* antiperovskite CCo₃Mg (Pm-3m): PBE maximum local spin moment 0.401 Bohr magnetons, intraband plasma frequency ωp (isotropic average) 2.746 eV, directionally averaged resistivity–mean free path product 16.32 10⁻¹⁶ Ω m²
* Au₃Sb₄Y₃ (I-43d), ε_biax = +2.4% in the (001) plane: r²SCAN hole effective mass (harmonic mean over directions) 0.809 m_e, total energy per atom referenced to zero strain 12.52 meV per atom, average in-plane stress (tensile positive) 3.326 GPa